HSE06 predicts that the (101) face of cooperite (platinous sulfide) (15.1 Å thick layer) has an electron affinity (EA) of 4.75 eV.
LDA gives an atomically thin sheet of SnSSe (P3m1) (3 ML) (remark: doubtful) an electron affinity (EA) of 5.45 eV.
PBE+D3(BJ) predicts that the (112̄0) CdHgZnTe₃ surface (P3m1) (4.5 Å thick layer) has an electron affinity (EA) of 3.07 eV.
PBEsol+D3 predicts that the (112̄0) ordered Mg₀.₇₅Zn₀.₂₅S surface (R3̄m) (7.3 Å thick layer) has an electron affinity (EA) of 3.35 eV.
LDA gives the (101̄0) wurtzite zinc monoxide surface (P6₃mc) (8.5 Å thick layer) an electron affinity (EA) of 4.93 eV. Experiment gives it an electron affinity of 4.6 eV (single crystal, (10-10) face, sputtered and annealed, extrapolated to time zero after annealing, ARUPS).
PBE predicts that an atomically thin sheet of SnGeSb₄Te₈ (C2/m) (layer number N = 1) has an electron affinity (EA) of 3.91 eV.
optB88-vdW gives the (11-20) surface of wurtzite CdTe (P63mc) (11.5 Å film) an electron affinity (EA) of 4.11 eV. When CdTe (cubic, F-43m) is measured, the electron affinity is 4.28 eV.
PBE predicts that the (100) antiferrodistortive strontium titanium trioxide surface (11.1 Å thick layer) has an electron affinity (EA) of 3.63 eV. When SrTiO3 (Pm-3m) is measured, the electron affinity is 3.9 eV.
HSE06+D3(BJ) predicts that the (100) ordered Zr₀.₅Ti₀.₅O₂ surface (Pmn2₁) (5.8 Å thick layer) has an electron affinity (EA) of 2.83 eV.
PBE+D3(BJ) predicts that an atomically thin sheet of gallium monotelluride (R3m) (3 ML) (remark: doubtful) has an electron affinity (EA) of 4.12 eV.
HSE06 gives the (112̄0) PbCdSSe surface (R3m) (10.4 Å thick layer) an electron affinity (EA) of 3.33 eV.
HSE06@PBE predicts that the (010) Be₃ZnSTeSe₂ surface (Cm) (11.4 Å thick layer) has an electron affinity (EA) of 3.86 eV.
PBE gives the (100) InGa₂As₃ surface (I4̄m2) (10.4 Å thick layer) an electron affinity (EA) of 4.16 eV.
PBE+D4 predicts that the (112̄0) AlGaO₃ surface (R3c) (9.7 Å thick layer) has an electron affinity (EA) of 4.58 eV.
PBEsol predicts that the (112̄0) Be₃ZnS₂Se₂ surface (R3m) (3.6 Å thick layer) has an electron affinity (EA) of 2.81 eV.
RPBE gives the (010) ordered Mg₀.₇₅Zn₀.₂₅O surface (C2/m) (7.5 Å thick layer) an electron affinity (EA) of 3.00 eV.